* C13H18Cl2FeN4O (P1): r²SCAN+rVV10 magnetic moment 0.10 μB/atom
* ScAl (P4/mmm): r2SCAN meta-GGA magnetic moment 0.00 μB/atom
* Na2CuMgF6 (P21/c): r²SCAN+U magnetic moment 0.00 μB/atom
* Ag6NpCl12 (R-3): r²SCAN+U magnetic moment 0.16 μB/atom
* Gd2Pd2O5 (P42/m): r2SCAN meta-GGA magnetic moment 0.00 μB/atom
* Eu3O(OH)4 (P-3m1): r²SCAN+rVV10 magnetic moment 1.75 μB/atom
* RbCe2CuTe4 (Cmcm): r²SCAN+rVV10 magnetic moment 0.00 μB/atom
* CaEuH2I2 (P4mm): r²SCAN+rVV10 magnetic moment 1.17 μB/atom
* KPuO2 (R-3m): r²SCAN+U magnetic moment 0.00 μB/atom
* HfNbMn2 (I4/mmm): r2SCAN meta-GGA magnetic moment 0.00 μB/atom
* Rb3Ag2RhCl9 (P-3m1): r²SCAN+rVV10 magnetic moment 0.00 μB/atom
* Ni15Zn4Al (P4/mmm): r2SCAN meta-GGA magnetic moment 0.34 μB/atom